First-principles data

Task: estimate the PBE0-D3(BJ) result for gaseous SiH2Et2.
Answer: central-atom-to-ligand Si-H distance 1.492 Å, central-atom-to-ligand Si-C distance 1.879 Å, IAO partial charge of the central Si atom 0.81 e and central-atom Si charge from Bader charge analysis 2.75 e